Simulation summary

r2SCAN+rVV10 predicts that a SnSSe (S-Sn-Se from the bottom) on SnS2 bilayer midway between AbC AbC and AbC BcA stacking (sites lettered from the bottom, anions in capitals, strained to a common lattice) (remark: not checked against measurements) has a total energy referenced to the AbC AbC stacking order of 21.16 meV per unit cell, an interlayer gap Δz between the interfacial atomic planes of 3.197 Å and a potential step (top vacuum minus bottom vacuum) of 302.0 mV.